Compound  Symmetry  Functional  Cell volume per atom [Å3/atom]
rhombohedral CaZn2WO6  R3  PET-OMAD-S (machine-learned potential)  11.8